DFT results

According to RPBE on rescaled r2SCAN geometries, a neutral missing hafnium atom in hexagonal HfB₂ (hafnium diboride) [P6/mmm, #191] (removed Hf referred to the pure element) (remark: not checked against measurements) has a formation energy E_f of 4.4 eV.